Computed values

Crystal, Space group, Case, Functional, Remark, Result
VB3, C2/m, -, PET-OMat-S (machine-learned potential), -, bulk modulus B 257 GPa
trigonal Ga5 In3 S3 Se5, "P3m1, no. 156", -, LDA, -, theoretical minimum vertical band gap 0.630 eV
trigonal C5 Mo2 Si2 Ti1, "P3m1, no. 156", -, r2SCAN+SOC, -, electronic DOS in a window of about ±0.2 eV centered on the Fermi energy 0.343 states/eV per atom
hexagonal Ra1 S1, "P63/mmc, no. 194", -, PBEsol, -, highest phonon frequency at q = 0 for the cell used in the calculation 239.9 1/cm
orthorhombic Al2 Ca2 Ga4 Mg1 Zn1, "C222, no. 21", -, HSE06, -, electronic DOS in a window of about ±0.4 eV centered on the Fermi energy 0.197 states/eV per atom; modulus of rigidity (Hill average) 47.89 GPa; polycrystalline Young's modulus (Hill) 113.3 GPa; highest phonon frequency at q = 0 for the cell used in the calculation 312.6 1/cm; excess enthalpy over a mechanical mixture of I-4m2 CaMgGa2Al and I-4m2 CaZnGa2Al 4.314 meV/atom; νH 0.183
rhombohedral Cu4 In3 O8 Y1, "R-3m, no. 166", -, HSE06, doubtful: it includes the strain energy of another functional's geometry, excess enthalpy over a mechanical mixture of R-3m YCuO2 and R-3m InCuO2 18.75 meV/atom
Ag5BrI4, I4/mmm, +2% biaxial strain in the (110) plane, CHGNet 0.3.0+D3(BJ) (machine-learned potential), -, volume per atom 27.2 Å^3/atom
tetragonal ordered PtCd0.5Zn0.5, "P4/mmm, no. 123", -, r2SCAN, -, E_form -0.52 eV per atom
trigonal N3 Sc2 Zr1, "P-3m1, no. 164", -, r2SCAN, doubtful: two programs disagree under PBEsol, intraband plasma frequency ωp (E ∥ c) 3.544 eV
cubic Ba1 Sn1 Sr1, "F-43m, no. 216", -, PBEsol, -, modulus of rigidity (Hill average) 11.88 GPa; polycrystalline Young's modulus (Hill) 30.63 GPa; C11 46.39 GPa; C12 13.04 GPa; C44 9.45 GPa
monoclinic C2 Sr1, "C2/m, no. 12", -, HSEsol, -, theoretical energy band gap 3.61 eV
Li2AlInSeS3, P1, -, r2SCAN, -, "relative permittivity εr (electronic contribution, averaged over directions) 4.500; static refractive index n(0) averaged over directions 2.121"
rhombohedral C1 Si7 Sn2, "R3m, no. 160", +1.5% (0001) biaxial strain, r2SCAN, without LO-TO splitting, highest optical phonon frequency at Γ 721 1/cm
tetragonal ordered Hg0.2Zn0.8S, "I-4m2, no. 119", -, PBEsol, -, E_form -0.69 eV per atom
tetragonal Al2 Ir2 Ni1 Pt1, "P4mm, no. 99", -, r2SCAN, -, electronic DOS in a window of about ±0.2 eV centered on the Fermi energy 0.680 states/eV per atom
tetragonal Pd1 Pt1 Sc1 Zn1, "I-4m2, no. 119", -, revTPSS, doubtful: it includes the strain energy of another functional's geometry, E_form -0.88 eV per atom